DFT results

With r2SCAN+rVV10, we obtain for In5N4 (R3m) a cell volume per atom of 16.8 Å³ per atom.
With r2SCAN+rVV10, we obtain for SrCO3·H2O (Cmcm) a cell volume per atom of 11.7 Å³ per atom.
With r2SCAN+rVV10, we obtain for Ag2Nb2MoO8F2 (Aem2) a cell volume per atom of 12.2 Å³ per atom.
With r2SCAN, we obtain for CaMgAl2Si2N6 (P1) a cell volume per atom of 11.1 Å³ per atom.
Calculations on BiAl2S4 (P4/nnc) with r2SCAN yield a cell volume per atom of 24.8 Å³ per atom.
Calculations on Nb9C6Sb2 (Cm) with r2SCAN yield a cell volume per atom of 14.6 Å³ per atom.
Calculations on CuAu7 (I4/mmm) with r2SCAN yield a cell volume per atom of 16.9 Å³ per atom.
With r2SCAN+rVV10, we obtain for Ag2MnSiSe4 (Pmn21) a cell volume per atom of 24.3 Å³ per atom.